DFT results

With r2SCAN+U, we obtain for Cu9O2(PO4)4(OH)2 [P-1] an energy above the convex hull of 0.0 meV atom⁻¹ and a crystallographic density Dx of 4.49 g/cm³. With r²SCAN, we obtain for La3Ru2Au [P4/mmm] a plasma energy of 3.51 eV, an RMS Fermi velocity of 5.80 ×10⁵ m/s, a resistivity–mean free path product (ρλ) of 24.1 ×10⁻¹⁶ Ω m², a minimum unscreened plasma frequency of 3.46 eV, a largest principal value of ωp of 3.61 eV and a resistivity scaling figure of merit ρλ for the best axis of 22.3 ×10⁻¹⁶ Ω m². With r2SCAN shifted to the HSE06 gap, we obtain for Hg3OCl4 [P213] a long-wavelength limit of the optical refractive index n∞ of 1.99, an optical permittivity ε_opt of 3.95, a 589 nm refractive index of 2.05, an Abbe number Vd of 19, a photon energy hν at the 1 per micron onset of direct absorption of 3.31 eV and a calculated absorption onset relative to the band gap of 0.54 eV. In the lab, it shows a refractive index of 2.001 (at 589 nm). With r2SCAN+U, we obtain for NiInPuO6 [P-31c] a splitting between the top valence band and the next same-spin band of 0.00 eV. Calculations on ZrTiInAl [P4mm] with r²SCAN yield an absorptive part of the interband relative permittivity at 3 eV of 14 and an absorptive part of the interband relative permittivity at 5 eV of 12. Calculations on Ta2CoRu5B2 [P4/mbm] with r²SCAN yield a shortest Ru–B bond length of 2.16 Å, a shortest Co–Ru bond length of 2.55 Å and a shortest Ta–B bond length of 2.58 Å. With r2SCAN+rVV10, we obtain for C10H10N2O4 [P21/c] a hole eff. mass (15° from [10−1]) of 9.6 m₀ and a hole eff. mass (4° from [101]) of 24 m₀. Calculations on CaZnAl3 [I4mm] with r²SCAN yield a DOS at the Fermi level of 0.21 per eV per atom. Calculations on C10H21NO3 [P21] with HSE yield a calculated VBM–CBM gap of 6.64 eV. With r2SCAN+rVV10, we obtain for Ag2GeTeS2 [Imm2] a ratio of bulk modulus to shear modulus of 4.54, a speed of sound (longitudinal) of 3.69 km s⁻¹, a S-wave velocity VS of 1.52 km s⁻¹, a mean acoustic wave velocity of 1.72 km s⁻¹, a Debye temperature of 176 K and a κL,min of 0.44 W m-1 K-1. Calculations on KBa2Ni2F9 [R3m] with r2SCAN+U yield an in-plane electron effective mass m*ab of 6.5 m₀. With r²SCAN, we obtain for Ta2AlB [P63/mmc] a C11 of 343 GPa, a C12 of 93.8 GPa, a C13 of 117 GPa, a C33 of 292 GPa and a C44 of 153 GPa. With r²SCAN, we obtain for Y3Mg3Pd2Zn [P-62m] a colour parameter L* of 83, an a* coordinate in CIELAB color space of -2, a CIELAB yellow-blue coordinate b* of 6 and a C* of 7. With r²SCAN, we obtain for PtRhO2 [R-3m] a plasma energy of 4.36 eV, an RMS Fermi velocity of 9.71 ×10⁵ m/s, a resistivity–mean free path product (ρλ) of 25.1 ×10⁻¹⁶ Ω m², a minimum unscreened plasma frequency of 0.12 eV, a largest principal value of ωp of 5.35 eV and a resistivity scaling figure of merit ρλ for the best axis of 16.7 ×10⁻¹⁶ Ω m². With r2SCAN+rVV10, we obtain for C6H4CuN6O4 [C2/m] a m*_DOS (electrons) of 19 m₀, a conduction-band effective DOS at 300 K of 2e+21 per cm³, a separation between the lowest conduction band and the next one of the same spin of 0.23 eV, an effective mass of holes of 13 m₀, an intralayer hole effective mass of 9.5 m₀ and a density of states effective mass of holes of 12 m₀. Calculations on silver indium ditelluride (AgInTe2) [P-4m2] with r2SCAN+rVV10 yield an electron band mass of 0.06 m₀.